First-principles data

Crystal	Case	Method	Remark	Result
Ni(CH2CHCH2)2* + O* -> Ni(CH2CHCH2)(CH2CHCH)* + OH* on Ni (111)	-	harmonic transition-state theory on optB88-vdW//rev-vdW-DF2	the same calculation in rev-vdW-DF2 missed its lab check on barriers	common logarithm of the rate constant of the forward reaction in s⁻¹ per site, at 200 °C and unit coverages 3.1; common logarithm of the rate constant of the forward reaction in s⁻¹ per site, at 300 °C and unit coverages 4.9; common logarithm of the rate constant of the forward reaction in s⁻¹ per site, at 400 °C and unit coverages 6.2; log₁₀(k_−1/s⁻¹), reverse step, per site with θ = 1 for each reacting adsorbate, T = 300 °C 1.7
reaction Co(iPr-dad)2* → Co(CH3CH(CH3)NCHCNCH(CH3)CH3)(iPr-dad)* + H* on Co/Si-terminated CoSi(100)	iPr-dad: 1,4-diisopropyl-1,4-diazabutadiene	harmonic transition-state theory on rev-vdW-DF2	this method missed its lab check on barriers; an adsorbed state has a lower form, perhaps behind a barrier	log₁₀ of the forward rate constant kf (s⁻¹) at 200 °C 7.6; log₁₀ of the forward rate constant kf (s⁻¹) at 300 °C 8.9; log₁₀ of the forward rate constant kf (s⁻¹) at 400 °C 9.9
the reaction Ir(CH2CHCH2)2* + O* → Ir(CH2CHCH2)* + CH2CH(CH2)O* on Ir(111)	-	harmonic transition-state theory on optB88-vdW//rev-vdW-DF2	the same calculation in rev-vdW-DF2 missed its lab check on barriers; the barrier may be far too high, as the path may not begin at the reactant's lowest pose; only an estimate, as no saddle converged	common logarithm of the rate constant of the forward reaction in s⁻¹ per site, at 200 °C and unit coverages -7.4; common logarithm of the rate constant of the forward reaction in s⁻¹ per site, at 300 °C and unit coverages -3.8; common logarithm of the rate constant of the forward reaction in s⁻¹ per site, at 400 °C and unit coverages -1.3; log₁₀(k_−1/s⁻¹), reverse step, per site with θ = 1 for each reacting adsorbate, T = 300 °C -2.0
the reaction CH2CH2OH* → CHCH2OH* + H* on Ru(0001)	-	harmonic transition-state theory on optB88-vdW//rev-vdW-DF2	the same calculation in rev-vdW-DF2 missed its lab check on barriers	log₁₀ of the forward rate constant kf (s⁻¹) at 200 °C 10.0; log₁₀ of the forward rate constant kf (s⁻¹) at 300 °C 10.5; log₁₀ of the forward rate constant kf (s⁻¹) at 400 °C 10.9; log₁₀(k_−1/s⁻¹), reverse step, per site with θ = 1 for each reacting adsorbate, T = 300 °C 7.6
reaction Rh(Cp)* + O* → Rh(cyclo[CCHCHCHCH])* + OH* on Rh(111)	-	harmonic transition-state theory on rev-vdW-DF2	this method missed its lab check on barriers	common logarithm of the rate constant of the forward reaction in s⁻¹ per site, at 200 °C and unit coverages -2.7; common logarithm of the rate constant of the forward reaction in s⁻¹ per site, at 300 °C and unit coverages -0.1; common logarithm of the rate constant of the forward reaction in s⁻¹ per site, at 400 °C and unit coverages 1.8; log₁₀(k_−1/s⁻¹), reverse step, per site with θ = 1 for each reacting adsorbate, T = 300 °C 2.2
CHCHCHCHCHCC(ads) → CCHCHCHCHCC(ads) + H(ads) on the Mo(110) surface	-	harmonic transition-state theory on r2SCAN+rVV10//rev-vdW-DF2	the same calculation in rev-vdW-DF2 missed its lab check on barriers	log₁₀ of the forward rate constant kf (s⁻¹) at 200 °C 8.0; log₁₀ of the forward rate constant kf (s⁻¹) at 300 °C 8.9; log₁₀ of the forward rate constant kf (s⁻¹) at 400 °C 9.5; log₁₀(k_−1/s⁻¹), reverse step, per site with θ = 1 for each reacting adsorbate, T = 300 °C 4.8
scission of AlH3Br* into AlH3* and Br* on γ-TiAl(110) terminated by Al	-	harmonic transition-state theory on optB88-vdW//rev-vdW-DF2	the same calculation in rev-vdW-DF2 missed its lab check on barriers; a bond is so stretched that an adsorbate may be little more than its pieces	log₁₀ of the forward rate constant kf (s⁻¹) at 200 °C 6.8; log₁₀ of the forward rate constant kf (s⁻¹) at 300 °C 7.9; log₁₀ of the forward rate constant kf (s⁻¹) at 400 °C 8.7
fragmentation of surface-bound CH2NC into CH2 and CN adsorbates on NiSi(010) (Ni and Si in the terminating layer, unit cell edges b < a < c)	-	harmonic transition-state theory on r2SCAN+rVV10//rev-vdW-DF2	the same calculation in rev-vdW-DF2 missed its lab check on barriers	log₁₀ of the forward rate constant kf (s⁻¹) at 200 °C 2.5; log₁₀ of the forward rate constant kf (s⁻¹) at 300 °C 4.5; log₁₀ of the forward rate constant kf (s⁻¹) at 400 °C 5.9; log₁₀(k_−1/s⁻¹), reverse step, per site with θ = 1 for each reacting adsorbate, T = 300 °C -1.8